| Crystal | Case | Functional | Remark | Result |
|---|---|---|---|---|
| pristine monoclinic HfO2(-111) | C atom (bonded to 2 H, C and Zn) of intact adsorbed ZnEt2, coverage 0.76 × 10¹⁴ cm⁻² | r²SCAN+rVV10 | - | bond length C-H 1.10 Å; bond length C-C 1.53 Å; bond length C-Zn 1.98 Å; height above the adsorbate-free surface's top heavy atom 1.7 Å |
| dehydrated a-SiO2 (strained, exposed Si sites, 1.4 free OH nm⁻²) | C atom (in C8H11O2Si; bonded to 3 H and O; one of 2 alike) of reacted SiPh(OMe)3 (split into C8H11O2Si (on O) and CH3O (on Si)), coverage 0.69 × 10¹⁴ cm⁻² | r²SCAN+rVV10 | one small patch, and a learned potential made the glass; the surface is metastable, as it has a lower form; other products may be lower | bond length C-H 1.09 Å; bond length C-O 1.42 Å; height above the adsorbate-free surface's top heavy atom 2.0 Å |